Crystal  Symmetry  Functional  Result
orthorhombic CuSbTe  Pnma, #62  r2SCAN+rVV10  permittivity at 633 nm (ε1) 11; permittivity at 633 nm (ε2) 14
triclinic C7H5AlCl2O2  P-1, #2  r2SCAN+rVV10  bulk modulus 11 GPa